First-principles data

According to LDA, Ge3ZnS4 (space group R-3m) (remark: doubtful: it includes the strain energy of another functional's geometry) has a formation energy from the elements of -0.45 eV atom⁻¹.
According to PET-OMat-S (machine-learned potential), cadmium indium selenide (CdIn2Se4) (space group P-42m) has a formation energy from the elements of -0.58 eV atom⁻¹.
At the PET-OMAD-S (machine-learned potential) level, MoZr2C2 (space group P4/mbm) shows a formation energy from the elements of -0.47 eV atom⁻¹.
According to optB88-vdW, Ru5NbSi4 (space group P4/mmm) (remark: doubtful: it includes the strain energy of another functional's geometry) has a formation energy from the elements of -0.39 eV atom⁻¹.
According to PBEsol, HgCaGe (space group P4/nmm) has a formation energy from the elements of -0.45 eV atom⁻¹.
At the HSE06+D3(BJ) level, SbPSe (space group P4/nmm) shows a formation energy from the elements of 0.16 eV atom⁻¹.
At the HSE06 level, UGeSe (space group I4/mmm) shows a formation energy from the elements of -1.29 eV atom⁻¹.
According to PBEsol, Co2Y2O5 (space group P42/m) has a formation energy from the elements of -2.39 eV atom⁻¹.
At the PBEsol level, Ti3Cu2O8 (space group C2/m) shows a formation energy from the elements of -2.28 eV atom⁻¹.
According to optB88-vdW, Al2Rh3IrW2 (space group Cmmm) (remark: doubtful: it includes the strain energy of another functional's geometry) has a formation energy from the elements of -0.60 eV atom⁻¹.
According to HSE06, PdBaSb (space group P63/mmc) has a formation energy from the elements of -1.09 eV atom⁻¹.
According to PBEsol, Hf2NbSiC4 (space group P3m1) has a formation energy from the elements of -0.06 eV atom⁻¹.
According to PET-OMat-S (machine-learned potential), AlNb2V3 (space group P4/mmm) has a formation energy from the elements of -0.04 eV atom⁻¹.
At the r²SCAN level, HfWSi3C5 (space group P3m1) shows a formation energy from the elements of 0.01 eV atom⁻¹.
According to RPA@r2SCAN, Na2CsP (space group R3m) has a formation energy from the elements of -0.39 eV atom⁻¹.
At the optB88-vdW level, V5W3Pd4 (space group I4mm) (I4mm order with 33% unlike pairs) (remark: doubtful: it includes the strain energy of another functional's geometry) shows a formation energy from the elements of -0.08 eV atom⁻¹.